Ag2TeO4 (C2/m) by r²SCAN -> elastic constant C44 13.0 GPa, elastic constant C55 45.9 GPa, elastic constant C66 27.4 GPa, elastic constant C15 25.5 GPa, elastic constant C25 13.8 GPa, elastic constant C35 39.4 GPa
La5YP6 (C2/m) by r2SCAN+rVV10 -> elastic constant C44 63.2 GPa, elastic constant C55 62.9 GPa, elastic constant C66 50.2 GPa, elastic constant C15 -17.9 GPa, elastic constant C25 17.8 GPa, elastic constant C35 0.0 GPa
Sr2PtZn (Amm2) by r²SCAN -> elastic constant C44 23.4 GPa, elastic constant C55 20.6 GPa, elastic constant C66 20.6 GPa
BiSbS3 (Pnma) by r2SCAN+rVV10 -> elastic constant C44 2.0 GPa, elastic constant C55 5.9 GPa, elastic constant C66 24.1 GPa
Hf2ZrZn3 (P4/mmm) by r²SCAN -> elastic constant C11 159 GPa, elastic constant C12 103 GPa, elastic constant C13 104 GPa, elastic constant C33 158 GPa, elastic constant C44 86.1 GPa, elastic constant C66 85.6 GPa
BaRhPdAl5 (Imm2) by r²SCAN -> elastic constant C11 132 GPa, elastic constant C12 50.9 GPa, elastic constant C13 25.6 GPa, elastic constant C22 157 GPa, elastic constant C23 45.3 GPa, elastic constant C33 87.6 GPa
BaAg2SiO4 (I222) by r²SCAN -> elastic constant C11 174 GPa, elastic constant C12 69.9 GPa, elastic constant C13 76.1 GPa, elastic constant C22 124 GPa, elastic constant C23 64.6 GPa, elastic constant C33 121 GPa
Ba2Ni2Ga3 (C2/m) by r²SCAN -> elastic constant C44 51.3 GPa, elastic constant C55 21.7 GPa, elastic constant C66 16.3 GPa, elastic constant C15 -11.1 GPa, elastic constant C25 1.1 GPa, elastic constant C35 16.6 GPa
V7P4 (C2/m) by r²SCAN -> elastic constant C44 137 GPa, elastic constant C55 129 GPa, elastic constant C66 143 GPa, elastic constant C15 -0.5 GPa, elastic constant C25 7.7 GPa, elastic constant C35 8.7 GPa
Cu2AlBS4 (I-4) by r²SCAN -> elastic constant C16 0.5 GPa
Sr3Au4Sn7 (C2/m) by r²SCAN -> elastic constant C46 1.6 GPa
Y2MgCo2 (C2/c) by r²SCAN -> elastic constant C11 88.3 GPa, elastic constant C12 30.8 GPa, elastic constant C13 41.9 GPa, elastic constant C22 86.2 GPa, elastic constant C23 50.6 GPa, elastic constant C33 111 GPa
Ba2NiRh (R3m) by r2SCAN+rVV10 (remark: elastically unstable) -> elastic constant C11 72.0 GPa, elastic constant C12 34.0 GPa, elastic constant C13 3.1 GPa, elastic constant C33 23.6 GPa, elastic constant C44 -0.7 GPa, elastic constant C14 0.1 GPa
Ca6ZnGa (I4/mmm) by r²SCAN -> elastic constant C11 46.2 GPa, elastic constant C12 13.4 GPa, elastic constant C13 16.8 GPa, elastic constant C33 37.5 GPa, elastic constant C44 20.4 GPa, elastic constant C66 23.8 GPa
AlTa7N8 (Fm-3m) by r²SCAN -> elastic constant C11 722 GPa, elastic constant C12 146 GPa, elastic constant C44 69.9 GPa
Sc2IrO6 (P42/mnm) by r²SCAN -> elastic constant C11 235 GPa, elastic constant C12 188 GPa, elastic constant C13 135 GPa, elastic constant C33 380 GPa, elastic constant C44 81.9 GPa, elastic constant C66 172 GPa